{"compound": "amorphous InGaZnO4 of low density (5.53 g/cm³)", "system": "In atom (neighbours O at 2.04, 2.17, 2.28, 2.45 and 2.47 Å; nearest metal Zn at 2.80 Å; 2.12 Å from the defect) with the most spin in its sphere at an O vacancy holding one H (charge 0; as H on metal; the missing O was bonded to 1 In and 2 Zn; nearest metals Zn at 1.3 Å, Zn at 2.1 Å, In at 2.1 Å, Ga at 3.1 Å and Zn at 3.7 Å)", "method": "HSE06 on r2SCAN geometries", "remark": "a learned potential made the glass; it may ionize in a larger cell; this form is never the stable one in HSE06", "net s spin on the atom (in its PAW sphere) [electrons]": 0.155, "net p spin on the atom (in its PAW sphere) [electrons]": 0.061, "net d spin on the atom (in its PAW sphere) [electrons]": 0.007}